{"compound": "metallic rhodium (Rh)", "space_group": "No. 225", "system": "suspended (110)-oriented film, 1.21 nm in thickness,, 9 atomic layers, with 9.8 O atoms/nm² adsorbed in an ordered layer on the top face", "method": "PBEsol on rescaled r²SCAN geometries", "remark": "functionals differ widely on its moments", "highest atom-resolved magnetic moment [μ_B]": 0.00}
{"compound": "cobalt monosilicide (CoSi)", "space_group": "No. 198", "system": "suspended (100)-oriented film, 1.75 nm in thickness,, 32 atomic layers, both faces Co/Si-terminated and cut 1.32 Å above the next Co/Si layer", "method": "PBEsol on rescaled r²SCAN geometries", "remark": "functionals differ widely on its moments", "highest atom-resolved magnetic moment [μ_B]": 0.18, "minimum atomic magnetic moment m_min (negative when opposite to the largest moment) [μ_B]": -0.05, "sum of local magnetic moments per 32-atom cell [μ_B]": 0.28}
{"compound": "cobalt metal (Co)", "space_group": "No. 194", "system": "freestanding NW (wire axis ∥ [10-10], D = 0.93 nm), 28 atoms per repeat", "method": "DFT (PBEsol)", "highest atom-resolved magnetic moment [μ_B]": 1.88, "minimum atomic magnetic moment m_min (negative when opposite to the largest moment) [μ_B]": 1.61, "sum of local magnetic moments per 28-atom cell [μ_B]": 48.04}
{"compound": "osmium (Os)", "space_group": "No. 194", "system": "suspended (0001)-oriented film, 0.22 nm in thickness,, 1 atomic layer", "method": "PBEsol on rescaled r²SCAN geometries", "remark": "the relaxation wasn't fully converged; functionals differ widely on its moments", "highest atom-resolved magnetic moment [μ_B]": 0.71, "sum of local magnetic moments per 1-atom cell [μ_B]": 0.71}
{"compound": "ruthenium monoaluminide (RuAl)", "space_group": "No. 221", "system": "cleavage along the (110) plane, cut between atomic planes 2.11 Å apart, with Ru and Al outermost on both sides", "method": "r2SCAN meta-GGA", "remark": "r2SCAN probably overstates the clean faces' magnetism", "max. atomic magnetic moment (rigid cleavage, fully separated) [μ_B]": 0.40}